{"formula": "LaSiBO₅ stillwellite", "sg": "P3₁, no. 144", "case": "B antisite on the Si site (B_Si)", "xc": "r2SCAN with HSE06 band edges", "zero phonon line (electron capture at charge 0) [eV]": 5.65, "relaxation energy (electron capture at charge 0) [eV]": 1.54, "mean phonon energy (electron capture at charge 0) [meV]": 71, "lower bound on the Huang Rhys factor (electron capture at charge 0)": 21.7, "classical barrier to nonradiative capture (electron capture at charge 0) [eV]": 2.75, "emission peak if radiative (electron capture at charge 0) [eV]": 4.11}
{"formula": "GaAl7N8", "sg": "Cm", "case": "N on Ga's site", "xc": "hybrid DFT (HSE06)", "zero phonon line (hole capture at charge -1) [eV]": 2.92, "relaxation energy (hole capture at charge -1) [eV]": 1.41, "mean phonon energy (hole capture at charge -1) [meV]": 62, "lower bound on the Huang Rhys factor (hole capture at charge -1)": 22.8, "classical barrier to nonradiative capture (hole capture at charge -1) [eV]": 0.40, "emission peak if radiative (hole capture at charge -1) [eV]": 1.51}
{"formula": "Ca₃BN₃", "sg": "P4/mmm, no. 123", "case": "N antisite on the B site (N_B)", "xc": "r2SCAN with HSE06 band edges", "remark": "further charges may be stable", "zero phonon line (hole capture at charge -1) [eV]": 1.08, "relaxation energy (hole capture at charge -1) [eV]": 0.86, "mean phonon energy (hole capture at charge -1) [meV]": 82, "lower bound on the Huang Rhys factor (hole capture at charge -1)": 10.5, "classical barrier to nonradiative capture (hole capture at charge -1) [eV]": 0.01}
{"formula": "La(CO₃)F", "sg": "P6̄2m, no. 189", "case": "substitutional Ca on the La site (Ca_La)", "xc": "r2SCAN with HSE06 band edges", "remark": "further charges may be stable; The perfect crystal gains by a distortion that a defect or a carrier set off in another calculation, so it is probably unstable at 0 K, and these numbers are for the undistorted form", "zero phonon line (electron capture at charge 0) [eV]": 5.35, "relaxation energy (electron capture at charge 0) [eV]": 1.35, "mean phonon energy (electron capture at charge 0) [meV]": 85, "classical barrier to nonradiative capture (electron capture at charge 0) [eV]": 2.94, "emission peak if radiative (electron capture at charge 0) [eV]": 3.99, "emission width at 300 K (electron capture at charge 0) [eV]": 0.83}
{"formula": "BaP₄Te₂", "sg": "Pnma, no. 62", "case": "substitutional Se on the P site (Se_P), crystallographic site 4c, frac. coords. [0.1, 0.25, 0.67]", "xc": "r2SCAN+rVV10 with HSE06 band edges", "remark": "further charges may be stable", "zero phonon line (hole capture at charge -1) [eV]": 0.93, "relaxation energy (hole capture at charge -1) [eV]": 0.33, "mean phonon energy (hole capture at charge -1) [meV]": 16, "lower bound on the Huang Rhys factor (hole capture at charge -1)": 21.4, "classical barrier to nonradiative capture (hole capture at charge -1) [eV]": 0.27, "emission peak if radiative (hole capture at charge -1) [eV]": 0.60}
{"formula": "polar orthorhombic HfO₂", "sg": "Pca2₁, no. 29", "case": "interstitial Ni (Niᵢ)", "xc": "hybrid DFT (HSE06)", "zero phonon line (electron capture at charge +2) [eV]": 3.28, "relaxation energy (electron capture at charge +2) [eV]": 1.66, "emission peak if radiative (electron capture at charge +2) [eV]": 1.62, "emission width at 300 K (electron capture at charge +2) [eV]": 0.79}
{"formula": "gallium aluminum phosphide GaAl₂P₃", "sg": "Cc, no. 9", "case": "P self-interstitial (Pᵢ)", "xc": "r2SCAN with HSE06 band edges", "zero phonon line (hole capture at charge 0) [eV]": 1.18, "relaxation energy (hole capture at charge 0) [eV]": 0.95}
{"formula": "wurtzite ZnTe", "sg": "P63mc", "case": "interstitial Zn", "xc": "r2SCAN+rVV10 with HSE06 band edges", "zero phonon line (electron capture at charge +1) [eV]": 1.34, "relaxation energy (electron capture at charge +1) [eV]": 0.17, "mean phonon energy (electron capture at charge +1) [meV]": 17, "lower bound on the Huang Rhys factor (electron capture at charge +1)": 10.0, "classical barrier to nonradiative capture (electron capture at charge +1) [eV]": 2.07, "emission peak if radiative (electron capture at charge +1) [eV]": 1.17}